compound; case; method; mean Al-Br bond length between it and the substrate before the kick [Å]; average intra-group Al-Br bond length before the kick [Å]; initial net Bader charge of the group [e]; Bader charge on the kicked Al atom before the kick [e]; avg. Bader charge (bonded Br neighbors, pre-kick) [e]
initially clean Al(111) surface with Br at a coverage of 7.3 × 10¹⁴ cm⁻²; recoil ejection of AlBr2 from the surface, center-of-mass impulse on AlBr2 along the outward normal, with its Al atom 1.27 Å below the highest atom and 2 Al-Br bonds to the substrate, cell area 0.83 nm², T = 0 K; r2SCAN; 2.38; 2.26; 0.75; 2.27; -0.80